We ran r2SCAN+rVV10 on zinc blende AlN with Mg on 25% of the cation sites and Sn on 25% of the cation sites (stress-free, one quasi-random Al24Mg12Sn12N48 cell) and found that its volume per cation site is 24.05 Å³.